Crystal	Space group	System	Theory	v_median of heat carriers along the axis of smallest κ [km/s]	κ-weighted median phonon lifetime for transport along the least conductive direction [ps]
BaSn(BO₃)₂	R-3	at 600 K	r²SCAN	1.7	4.6